{"compound": "aqueous [La(C2HO4)(H2O)7]²⁺", "system": "capped square antiprismatic, singlet, ligand bound by 2 carboxyl O, protonated at carboxyl O; ligand, in any protonation state: oxalate", "method": "ωB97M-V/SMD//B3LYP-D4 with no outer waters", "lowest La–O(carboxyl) Wiberg bond index": 0.21, "highest WBI among the bonds from La to the ligand's carboxyl O atoms": 0.30, "La–Ow Wiberg bond index (min)": 0.24, "largest Wiberg index between lanthanum and any aqua ligand": 0.25}